{"compound": "tetragonal P42/nmc ZrO2 with Si and Ce substituting 6.25% and 6.25% of the cations, respectively", "system": "stress-free, one quasi-random Zr28Si2Ce2O64 cell", "method": "LDA", "remark": "the same calculation in r2SCAN+rVV10 missed its lab check", "energy difference from the polar Pca2_1 phase, E − E(Pca2_1) [meV per formula unit]": -109.5}
{"compound": "tetragonal P42/nmc Hf0.5Zr0.5O2 with Ba and Nb substituting 6.25% and 12.5% of the cations, respectively", "system": "stress-free, one quasi-random Hf13Zr13Nb4Ba2O64 cell", "method": "r2SCAN", "remark": "the same calculation in r2SCAN+rVV10 missed its lab check; the tetragonal cell is distorted, and is tetragonal only on average", "energy difference from the polar Pca2_1 phase, E − E(Pca2_1) [meV per formula unit]": -6.0}
{"compound": "tetragonal ZrO2:Se (P42/nmc), 3.12% anion-site substitution", "system": "stress-free, Zr32O62Se2 cell", "method": "LDA", "remark": "the same calculation in r2SCAN+rVV10 missed its lab check; the tetragonal cell is distorted, and is tetragonal only on average", "energy difference from the polar Pca2_1 phase, E − E(Pca2_1) [meV per formula unit]": 21.8}
{"compound": "tetragonal P42/nmc Hf0.5Zr0.5O2 with Y and P substituting 6.25% and 6.25% of the cations, respectively", "system": "stress-free, one quasi-random Hf14Zr14Y2P2O64 cell", "method": "PBEsol", "remark": "the same calculation in r2SCAN+rVV10 missed its lab check; the tetragonal cell is distorted, and is tetragonal only on average", "energy difference from the polar Pca2_1 phase, E − E(Pca2_1) [meV per formula unit]": -94.1}
{"compound": "magnesium and tantalum co-doped o-Hf0.5Zr0.5O2 (Pbcn), dopant contents 6.25% Mg and 12.5% Ta of cation sites", "system": "stress-free, one quasi-random Hf13Zr13Ta4Mg2O64 cell", "method": "PBEsol", "remark": "not checked against measurements", "energy difference from the polar Pca2_1 phase, E − E(Pca2_1) [meV per formula unit]": 56.6}
{"compound": "monoclinic (P21/c) HfO2 with Sc on 9.38% of the cation sites and V on 9.38% of the cation sites", "system": "stress-free, one quasi-random Hf26Sc3V3O64 cell", "method": "HSE06 on r2SCAN+rVV10 geometries", "remark": "not checked against measurements", "energy difference from the polar Pca2_1 phase, E − E(Pca2_1) [meV per formula unit]": -54.6}
{"compound": "monoclinic (P21/c) ZrO2 with Pr on 12.5% of the cation sites and compensating vacancies on 3.12% of the O sites", "system": "stress-free, one quasi-random Zr28Pr4O62 cell", "method": "r2SCAN+rVV10", "remark": "not checked against measurements; the polar phase is strongly distorted", "energy difference from the polar Pca2_1 phase, E − E(Pca2_1) [meV per formula unit]": 4.9}
{"compound": "monoclinic (P21/c) HfO2 with Tb on 18.8% of the cation sites and compensating vacancies on 4.69% of the O sites", "system": "stress-free, one quasi-random Hf26Tb6O61 cell", "method": "r2SCAN", "remark": "not checked against measurements; the polar phase is strongly distorted", "energy difference from the polar Pca2_1 phase, E − E(Pca2_1) [meV per formula unit]": 14.2}
{"compound": "silicon and tin co-doped o-HfO2 (Pbcn), dopant contents 3.12% Si and 3.12% Sn of cation sites", "system": "stress-free, one quasi-random Hf30SiSnO64 cell", "method": "r2SCAN", "remark": "not checked against measurements", "energy difference from the polar Pca2_1 phase, E − E(Pca2_1) [meV per formula unit]": -5.5}
{"compound": "HfO2 with the monoclinic P21/c structure and dual cation substitution by Mg (3.12%) and Nb (6.25%)", "system": "stress-free, one quasi-random Hf29Nb2MgO64 cell", "method": "r2SCAN+rVV10", "remark": "not checked against measurements", "energy difference from the polar Pca2_1 phase, E − E(Pca2_1) [meV per formula unit]": -42.6}
{"compound": "P42/nmc tetragonal ZrO2:(Y,Cl), Y on 6.25% of cation sites, Cl on 3.12% of anion sites", "system": "stress-free, one quasi-random Zr30Y2O62Cl2 cell", "method": "LDA", "remark": "the same calculation in r2SCAN+rVV10 missed its lab check", "energy difference from the polar Pca2_1 phase, E − E(Pca2_1) [meV per formula unit]": 20.8}
{"compound": "tetragonal P42/nmc Hf0.5Zr0.5O2 with Al and W substituting 6.25% and 3.12% of the cations, respectively", "system": "stress-free, one quasi-random Zr15Hf14Al2WO64 cell", "method": "PBEsol", "remark": "the same calculation in r2SCAN+rVV10 missed its lab check; the tetragonal cell is distorted, and is tetragonal only on average", "energy difference from the polar Pca2_1 phase, E − E(Pca2_1) [meV per formula unit]": 8.1}
{"compound": "strontium-doped Hf0.75Zr0.25O2, monoclinic P21/c polymorph, 3.12% cation-site substitution, 1.56% of O sites vacant as compensation", "system": "stress-free, one quasi-random Hf23Zr8SrO63 cell", "method": "r2SCAN", "remark": "not checked against measurements", "energy difference from the polar Pca2_1 phase, E − E(Pca2_1) [meV per formula unit]": -44.7}
{"compound": "silicon and cerium co-doped o-Hf0.5Zr0.5O2 (Pbcn), dopant contents 3.12% Si and 3.12% Ce of cation sites", "system": "stress-free, one quasi-random Hf15Zr15SiCeO64 cell", "method": "r2SCAN+rVV10", "remark": "not checked against measurements", "energy difference from the polar Pca2_1 phase, E − E(Pca2_1) [meV per formula unit]": 75.2}
{"compound": "tetragonal P42/nmc ZrO2 with Sc and V substituting 6.25% and 6.25% of the cations, respectively", "system": "stress-free, one quasi-random Zr28Sc2V2O64 cell", "method": "r2SCAN", "remark": "the same calculation in r2SCAN+rVV10 missed its lab check", "energy difference from the polar Pca2_1 phase, E − E(Pca2_1) [meV per formula unit]": -15.9}
{"compound": "monoclinic (P21/c) HfO2 with Y on 12.5% of the cation sites and compensating vacancies on 3.12% of the O sites, with the dopants filling adjacent cation planes in turn, normal to the polar phase's c axis", "system": "stress-free, Hf28Y4O62 cell", "method": "r2SCAN", "remark": "not checked against measurements; a more distorted form of the stress-free polar phase is lower", "energy difference from the polar Pca2_1 phase, E − E(Pca2_1) [meV per formula unit]": -36.9}
{"compound": "tetragonal (P42/nmc) HfO2 doped with La on 6.25% of the cation sites, with compensating vacancies on 1.56% and uncompensated vacancies on 3.12% of the O sites", "system": "stress-free, one quasi-random Hf30La2O61 cell", "method": "PBEsol", "remark": "the same calculation in r2SCAN+rVV10 missed its lab check; the tetragonal cell is distorted, and is tetragonal only on average", "energy difference from the polar Pca2_1 phase, E − E(Pca2_1) [meV per formula unit]": 20.3}
{"compound": "P21/c Hf0.5Zr0.5O2 co-doped with 6.25% Y on the cation sublattice and 3.12% H on the anion sublattice", "system": "stress-free, one quasi-random Hf15Zr15Y2O62H2 cell", "method": "r2SCAN+rVV10", "remark": "not checked against measurements", "energy difference from the polar Pca2_1 phase, E − E(Pca2_1) [meV per formula unit]": -30.6}
{"compound": "tetragonal (P42/nmc) ZrO2 with Mg on 3.12% of the cation sites and Nb on 6.25% of the cation sites", "system": "stress-free, one quasi-random Zr29Nb2MgO64 cell", "method": "r2SCAN", "remark": "the same calculation in r2SCAN+rVV10 missed its lab check", "energy difference from the polar Pca2_1 phase, E − E(Pca2_1) [meV per formula unit]": 21.4}
{"compound": "tetragonal P42/nmc ZrO2 with Al and V substituting 3.12% and 3.12% of the cations, respectively", "system": "stress-free, one quasi-random Zr30AlVO64 cell", "method": "HSE06 on r2SCAN+rVV10 geometries", "remark": "the same calculation in r2SCAN+rVV10 missed its lab check", "energy difference from the polar Pca2_1 phase, E − E(Pca2_1) [meV per formula unit]": -3.8}